GGA-PBE predicts that Al3NSb2 (P3m1) (on the lattice of Al3NAs2) has a density of states within about 0.2 eV of the Fermi level of 0.325 states/eV per atom.

GGA-PBEsol predicts that Si2CSn (Pmm2) has a longest distance from Sn to its first shell of neighbours of 2.236 Å.